{"compound": "HBr-adsorbed slab of hydroxylated tetragonal SrTiO3(001), SrO-ended, with 3.3/nm² OH bridging pairs of Sr and 3.3/nm² lattice OH", "system": "coverage 0.83 × 10¹⁴ cm⁻², molecular state", "method": "r²SCAN+rVV10", "remark": "the real surface's reconstruction is left out; the surface is metastable, as it has a lower form; at best metastable, as a reacted form is lower in r2SCAN+rVV10", "shortest adsorbate–surface Br–Sr distance [Å]": 3.51, "largest change in Br-H bond length on adsorption [Å]": 0.014}
{"compound": "crystalline AlP (F-43m) containing 6.25 Te_P impurities per hundred P sites (1.5×10²¹ cm⁻³)", "system": "without spin-orbit coupling, periodic arrangement of neutral dopant atoms, undoped bulk r2SCAN cell dimensions", "method": "LAK on r²SCAN geometries", "remark": "not checked against measurements", "v_doped/v_undoped (band velocity at the Fermi surface, supercell folding corrected)": 1.05, "spectral weight retained by the unfolded band at EF [%]": 89, "site-projected band weight on Te (Fermi surface) [%]": 4.9, "percentage contribution of the replaced atom to the undoped band at the Fermi level [%]": 2.6}
{"compound": "Ru(0001) with a quarter monolayer of atomic oxygen adsorbed at hcp hollows in a (2×2) arrangement", "system": "F atom (in F3S; bonded to S; one of 3 alike) of reacted SF4 (split into F3S (on Ru) and F (on Ru)), surface concentration Γ = 0.99 nm⁻²", "method": "RPBE ΔSCF on r²SCAN+rVV10 geometries", "remark": "not checked against measurements; other products may be lower", "ΔEB(F 1s) + Φ(adsorbate-free surface), relative to the average over 4 F bonded to S in gaseous SF4 [eV]": -2.70}
{"compound": "pristine AlN(10-10)", "system": "ordered monolayer of the carboxylic acid C12H25NO2 (R-COOH → RCOO* + H*, R = 11-aminoundecyl, H* on a surface anion), Γ = 3.24 molecules nm⁻², 1/cell", "method": "r²SCAN+rVV10 on rev-vdW-DF2 geometries", "remark": "this kind of calculation missed its lab check; such changes were mostly too negative", "coating-induced work function change Δφ from the vacuum level shift under flat-band conditions [eV]": -2.26}
{"compound": "Hf0.5Zr0.5O2:(Y,W) in the polar Pca2₁ phase, on 6.25% and 3.12% of cation sites respectively", "system": "σ = 0, Zr15Hf14Y2WO64 SQS (one configuration), homogeneous P reversal through P4_2/nmc", "method": "DFT (r2SCAN)", "remark": "not checked against measurements", "energy barrier for polarization reversal [meV per formula unit]": 43.9, "energy of the switched state relative to the initial state, with the dopant sites unchanged [meV per formula unit]": -5.7, "Ps = ΔP/2 along the c axis [μC/cm²]": 50.4}
{"compound": "(111) face of TiN with NH filling all positions of the missing next nitrogen layer", "system": "O atom (bonded to H, and to Ti of the surface) of intact adsorbed OH, surface concentration Γ = 1.08 nm⁻²", "method": "PBEsol ΔSCF on r²SCAN+rVV10 geometries", "remark": "not checked against measurements; an idealized termination; a bond of the surface opens", "work-function-corrected O 1s binding energy shift vs. O with 2 bonded H neighbours in H2O vapour (Φ of the adsorbate-free surface added) [eV]": -5.02}
{"compound": "non-crystalline In–Ga–Zn oxide with [In]:[Ga]:[Zn] = 2:1:3", "system": "Ga atom (bonded to 5 O; 3.40 Å from the defect) at an O vacancy holding one H (charge -1; as H on metal; the missing O was bonded to 2 In and 2 Zn; nearest metals Zn at 1.7 Å, In at 1.8 Å, Zn at 2.0 Å, In at 2.4 Å and In at 3.5 Å)", "method": "LAK on r²SCAN geometries", "remark": "such values missed their lab check; a learned potential made the glass; it may ionize in a larger cell; metals trap two of the electrons, and in HSE06 such forms are almost never as stable as charge +1", "nuclear quadrupole coupling constant C_Q of ⁷¹Ga [MHz]": 16.4}
{"compound": "pristine RuAl(110)", "system": "ordered monolayer of the thiol C6H6S (R-SH → RS* + ½ H2, R = phenyl), Γ = 3.99 molecules nm⁻², 2/cell", "method": "rev-vdW-DF2", "remark": "not checked against measurements; r2SCAN+rVV10's magnetism here may be an artefact", "bare-surface work function Φ0 [eV]": 4.94}